{"compound": "thorium(IV) phosphide(211) slab", "space_group": "I-43d, no. 220", "method": "r2SCAN meta-GGA", "remark": "may be polar", "surface energy [J/m²]": 1.3}
{"compound": "CdTe with 25% ZnTe, doped with 10^17.4 cm⁻³ As, grown at 420 °C with anion share 0.2", "method": "VASP (PBEsol)", "log10 of the holes per cm³": 17.33, "supersaturation [eV]": -0.355}
{"compound": "gamma′-trinickel aluminide(111) slab", "method": "DFT (PBE)", "work function [eV]": 4.8}
{"compound": "Al4 Ca1 Cs1 Ge4", "space_group": "P4/mmm, no. 123", "method": "DFT (PBE)", "computed band gap [eV]": 0.0}